Computed values

formula, space group, case, functional, remark, isotropic HFCC of ²⁹Si [MHz], anisotropic part b of the silicon-29 hyperfine interaction (where A∥ = a + 2b) [MHz]
alpha-quartz silica, P3221, "As-on-Si substitution (AsSi), charge 0, spin 1/2, about C2 symmetry, nucleus: Si with 4 O at 1.61 to 1.62 Å, 4.73 Å from the atom with the most spin, mean of 2 alike", PBEsol on HSE06 geometries, this charge is never the stable one; the isotropic part lacks core polarization, 0.41, -0.13